{"formula": "ScTaMo4", "sg": "F-43m", "xc": "PET-OMat-S (machine-learned potential)", "lowest optical phonon at the zone centre (negative if imaginary) [cm⁻¹]": 128.0}
{"formula": "Ta5VC4", "sg": "P-3m1", "xc": "PET-OMat-S (machine-learned potential)", "lowest optical phonon at the zone centre (negative if imaginary) [cm⁻¹]": -59.55}
{"formula": "Ruddlesden-Popper ZrBa2S4", "case": "+0.5% equibiaxial strain in (001)", "xc": "LDA", "lowest optical phonon at the zone centre (negative if imaginary) [cm⁻¹]": -47.97}
{"formula": "Al4NiCo", "sg": "R-3m, #166", "xc": "PET-OMat-S (machine-learned potential)", "lowest optical phonon at the zone centre (negative if imaginary) [cm⁻¹]": 122.6}
{"formula": "SiGe3", "sg": "Cmcm", "xc": "PBE", "lowest optical phonon at the zone centre (negative if imaginary) [cm⁻¹]": 60.04}
{"formula": "Sb2Se2Te", "sg": "R-3m, #166", "case": "+2% equibiaxial strain in (0001)", "xc": "PBE+D3(BJ)", "lowest optical phonon at the zone centre (negative if imaginary) [cm⁻¹]": 57.84}
{"formula": "NiCrLa2O6", "sg": "Fm-3m, #225", "xc": "MACE-MPA-0 (machine-learned potential)", "lowest optical phonon at the zone centre (negative if imaginary) [cm⁻¹]": -218.2}
{"formula": "Cd3Y", "sg": "Fm-3m, #225", "xc": "rev-vdW-DF2", "lowest optical phonon at the zone centre (negative if imaginary) [cm⁻¹]": 89.71}
{"formula": "ordered Sn0.25Ge0.125Si0.625", "sg": "Cmm2, #35", "xc": "GFN1-xTB (tight binding)", "lowest optical phonon at the zone centre (negative if imaginary) [cm⁻¹]": 50.90}
{"formula": "InGaSe2", "sg": "P-3m1", "xc": "r2SCAN+rVV10", "lowest optical phonon at the zone centre (negative if imaginary) [cm⁻¹]": 14.79}
{"formula": "WMoSe4", "sg": "Pmmn", "case": "-4.5% uniaxial strain along [001]", "xc": "PET-OMAD-S+D3(BJ) (machine-learned potential)", "lowest optical phonon at the zone centre (negative if imaginary) [cm⁻¹]": 28.85}
{"formula": "LiVO2", "sg": "R-3m", "xc": "PET-OMAD-S (machine-learned potential)", "lowest optical phonon at the zone centre (negative if imaginary) [cm⁻¹]": 273.5}
{"formula": "Al3PAsSb", "sg": "Cm, #8", "case": "biaxially strained by +4.5% in the (001) plane, cell otherwise fixed", "xc": "PBEsol", "lowest optical phonon at the zone centre (negative if imaginary) [cm⁻¹]": 82.51}
{"formula": "AgNaClBr", "sg": "R3m, #160", "xc": "PET-MAD-S 1.6 (machine-learned potential)", "lowest optical phonon at the zone centre (negative if imaginary) [cm⁻¹]": 72.45}
{"formula": "Ge2SiC", "sg": "P-6m2, #187", "case": "pressure: 1 GPa", "xc": "LDA", "lowest optical phonon at the zone centre (negative if imaginary) [cm⁻¹]": -214.0}
{"formula": "Ca4RbAsO3", "sg": "P-6m2, #187", "case": "-1.6% axial strain in the [0001] direction", "xc": "PBE", "lowest optical phonon at the zone centre (negative if imaginary) [cm⁻¹]": -29.90, "mean electronic relative permittivity": 4.335, "long-wavelength refractive index (mean over directions)": 2.082}
{"formula": "Sn4PbS5", "sg": "I4/mmm, #139", "xc": "PBEsol", "lowest optical phonon at the zone centre (negative if imaginary) [cm⁻¹]": 27.53}
{"formula": "ordered Si2.5Ge0.5P4", "sg": "Pm, #6", "xc": "PET-OMat-S (machine-learned potential)", "lowest optical phonon at the zone centre (negative if imaginary) [cm⁻¹]": -138.3}
{"formula": "ZrRuN2", "sg": "R-3m", "case": "+1.2% shear strain between [0001] and [1-100]", "xc": "PET-OMat-S (machine-learned potential)", "lowest optical phonon at the zone centre (negative if imaginary) [cm⁻¹]": 63.57}
{"formula": "TiSi3C4", "sg": "R3m, #160", "xc": "GFN1-xTB (tight binding)", "lowest optical phonon at the zone centre (negative if imaginary) [cm⁻¹]": 112.4}
{"formula": "BiSbSe3", "sg": "R3m, #160", "xc": "PBE+D3", "lowest optical phonon at the zone centre (negative if imaginary) [cm⁻¹]": 48.70}
{"formula": "ordered Sn0.125Si0.375Ge0.5", "sg": "P-4m2, #115", "case": "+1.6% axial strain in the [001] direction", "xc": "GFN1-xTB (tight binding)", "lowest optical phonon at the zone centre (negative if imaginary) [cm⁻¹]": 42.21}
{"formula": "AlBN2", "sg": "Pmma, #51", "xc": "rev-vdW-DF2", "lowest optical phonon at the zone centre (negative if imaginary) [cm⁻¹]": -69.37}
{"formula": "orthorhombic perovskite scandium orthoaluminate", "case": "-2.4% equibiaxial strain in (001)", "xc": "PBE", "lowest optical phonon at the zone centre (negative if imaginary) [cm⁻¹]": 144.6, "mean electronic relative permittivity": 4.442, "long-wavelength refractive index (mean over directions)": 2.108}
{"formula": "Ta2Cu", "sg": "P4/mmm", "xc": "PET-OMat-S (machine-learned potential)", "lowest optical phonon at the zone centre (negative if imaginary) [cm⁻¹]": 38.56}
{"formula": "ordered GeS0.5Se0.5", "sg": "R-3m, #166", "case": "pressure: 2 GPa", "xc": "PBE", "lowest optical phonon at the zone centre (negative if imaginary) [cm⁻¹]": -87.93}
{"formula": "HgTe", "sg": "F-43m", "case": "+2.4% uniaxial strain along [001], other dimensions held", "xc": "PBEsol", "lowest optical phonon at the zone centre (negative if imaginary) [cm⁻¹]": 102.7}
{"formula": "beta-NaFeO2-type magnesium silicon nitride", "xc": "PET-OMat-S (machine-learned potential)", "lowest optical phonon at the zone centre (negative if imaginary) [cm⁻¹]": 212.9}
{"formula": "2H-MoTe2", "sg": "P63/mmc", "case": "-2% biaxial strain in the (0001) plane", "xc": "LDA", "lowest optical phonon at the zone centre (negative if imaginary) [cm⁻¹]": 26.53}
{"formula": "GeSi9", "sg": "I-4", "xc": "SevenNet-0 (machine-learned potential)", "lowest optical phonon at the zone centre (negative if imaginary) [cm⁻¹]": 147.3}
{"formula": "Ba2AlTaO6", "sg": "P4/mmm", "xc": "PET-OMat-S (machine-learned potential)", "lowest optical phonon at the zone centre (negative if imaginary) [cm⁻¹]": 97.19}
{"formula": "ordered In0.5Sc0.5N", "sg": "P3m1, #156", "xc": "PET-OMat-S (machine-learned potential)", "lowest optical phonon at the zone centre (negative if imaginary) [cm⁻¹]": 77.35}